Computed values

[rev-vdW-DF2] CH3I adsorbate on Mo(111): shortest bond from adsorbate I to surface Mo = 2.89 Å, C-H bond length within the adsorbate = 1.09 Å, C-I bond length within the adsorbate = 2.28 Å